Calculated properties

Q: What does DFT-PBEsol give for an As substitutional on Si in orthorhombic PdHf2Si2 (Immm, orthorhombic) (sublattice concentration 1/16)?
A: The substitution energy is 0.28 eV.

Q: What does DFT-HSE06 give for a W substitutional on Ta in tetragonal ScGe2TaO8 (I-4, tetragonal) (sublattice concentration 1/4)?
A: The substitution energy is 4.04 eV.

Q: What does r2SCAN+D3(BJ) give for In substituting for Hg (site 2 of 3) in CdHg3Te4 (R3m) (1 in 12) (remark: doubtful)?
A: The substitution energy is -0.12 eV.

Q: What does PET-MAD-S 1.6 (machine-learned potential) give for Ag substituting for Pd in Pd2Sn3 (P63/mmc) (1 in 12)?
A: The substitution energy is 1.15 eV.